First-principles data

formula & space group & case & method & result \\
\hline
trigonal Ge3Si2C & P3m1 & +1% biaxial strain in (10-10), no Poisson relaxation & PBEsol & density of states within about 0.2 eV of the Fermi level 0.094 states/eV per atom; energy relative to the unstrained cell 2.568 meV/atom; mean in-plane stress, positive in tension 2.227 GPa \\
BaMgAl3 & I-4m2 & +2% uniaxial strain along [100] & MS-PBEl & volume 25.7 Å³ per atom \\
ZrTeS4 & P2/m & +1.8% shear strain between [100] and [010] & LDA & energy relative to the unstrained cell 0.319 meV/atom; shear stress 0.256 GPa \\
hexagonal BaCdOSe & P6_3mc & - & SevenNet-0 (machine-learned potential) & elastic constant C44 17.55 GPa; Poisson's ratio (Hill average) 0.337; longitudinal speed of sound in a polycrystal 3.637 km/s; transverse speed of sound in a polycrystal 1.802 km/s; elastic Debye temperature 201.9 K \\